Crystal, System, Functional, Remark, Bond dissociation energy at 0 K [eV]
the gas-phase dissociation Mo(NCMe)2 → Mo(NCMe) + MeCN, NCMe: acetonitrile, r2SCAN-D4//ωB97X-D3(BJ), not checked against measurements; an electronic state is unsure, 0.39
gas-phase NbF₅(AsH₃) fragmenting into NbF₄(AsH₃) and atomic fluorine, -, r2SCAN-D4//ωB97X-D3(BJ), not checked against measurements, 5.56
gas-phase dissociation Si(OH)(OMe)2 → Si(OMe)2 + OH, -, CCSD(T)//ωB97X-D3(BJ), not checked against measurements, 3.36
gas-phase dissociation nPr → C2H5 + CH2, parent molecule: propyl radical, CCSD(T)//ωB97X-D3(BJ), not checked against measurements, 4.15
gas-phase Si(SiCl₃)Cl fragmenting into Si(SiCl₃) and atomic chlorine, -, PBE0-D3(BJ)//ωB97X-D3(BJ), not checked against measurements, 4.10
gas-phase dissociation ZnEt(OH) → Zn(OH) + C2H5, -, r2SCAN-D4//ωB97X-D3(BJ), not checked against measurements, 2.75
gas-phase dissociation WO2Et2 → WO2Et + C2H5, -, ωB97M-V//ωB97X-D3(BJ), not checked against measurements, 3.19
gas-phase dissociation Mo(NtBu)Me2 → Mo(NtBu)Me + CH3, -, B2GP-PLYP-D3(BJ)//ωB97X-D3(BJ), not checked against measurements, 2.67
the gas-phase dissociation TaCl5(C2H4) → TaCl4(C2H4) + Cl, -, B2GP-PLYP-D3(BJ)//ωB97X-D3(BJ), not checked against measurements, 3.56
gas-phase AlOI fragmenting into AlO and atomic iodine, -, ωB97M-V//ωB97X-D3(BJ), not checked against measurements, 2.87
gas-phase dissociation SiMe3I → SiMe2I + CH3, -, B2GP-PLYP-D3(BJ)//ωB97X-D3(BJ), not checked against measurements, 3.78
gas-phase AlH₂Cl fragmenting into AlH₂ and atomic chlorine, -, r2SCAN-D4//ωB97X-D3(BJ), not checked against measurements, 5.05